DFT results

Crystal  Case  Functional  ²⁵Mg nuclear quadrupole coupling constant [MHz]  Spin density integrated over the atom's Voronoi cell [electrons]
periclase (MgO)  gallium-for-magnesium substitution neighboring a magnesium vacancy, charge +2, spin 3/2, about C2v symmetry, nucleus: Mg with 6 O at 2.00 to 2.23 Å, 2.23 Å from the atom with the most spin, mean of 2 alike  PBEsol on HSE06 geometries  2.57  0.005